{"compound": "Mg3MnFe4Mo4O16", "space_group": "#8", "method": "r2SCAN+U", "bulk modulus B [GPa]": 173}
{"compound": "Cu3PSe4(120) surface", "space_group": "#31", "method": "r2SCAN meta-GGA", "surface energy [J m-2]": 0.22}
{"compound": "Cu2ZnO2", "space_group": "#19", "method": "r2SCAN meta-GGA", "formation energy [eV per atom]": -0.82}
{"compound": "Ta4Si", "space_group": "#84", "method": "r2SCAN meta-GGA", "V/N [Å^3/atom]": 16.9}